First-principles data

| Formula | Case | Method | Remark | Adsorption-induced vacuum level shift ΔE_vac (relative to the surface without adsorbate) [eV] |
|---|---|---|---|---|
| ZnO(0001) (wurtzite, hydroxylated, 5.6 bridging OH/nm²) | reacted EtSH (split into C2H5S (on Zn) and H (on O)), areal coverage of 0.92 per square nanometer | r²SCAN on r²SCAN+rVV10 geometries | the slab has an unscreened polarization field; other products may be lower | 0.68 |